Calculated properties

When digallium pentatelluride (No. 36) is calculated with PET-OMat-S+D3(BJ) (machine-learned potential), the bulk modulus is 22 GPa. We ran PET-OMAD-S (machine-learned potential) on Ba<sub>2</sub>AsP<sub>7</sub> (No. 1) and found that its bulk modulus is 26 GPa. We ran DFT-PBEsol on Sc<sub>2</sub>PbSnO<sub>6</sub> (No. 146) and found that its bulk modulus is 146 GPa. We ran DFT-PBEsol on Nb6MoSn (Pm-3) and found that its bulk modulus is 192 GPa. We ran PET-OMAD-S (machine-learned potential) on SrTl2P2 (P63/mmc) and found that its bulk modulus is 45 GPa. We ran PET-OMat-S (machine-learned potential) on B<sub>4</sub>N<sub>3</sub>P (No. 6) and found that its bulk modulus is 272 GPa. When NiAuCu<sub>2</sub> (No. 160) is calculated with PET-OMat-S (machine-learned potential), the bulk modulus is 152 GPa. When LiGaSSe (No. 24) is calculated with PET-OMAD-S+D3(BJ) (machine-learned potential), the bulk modulus is 46 GPa.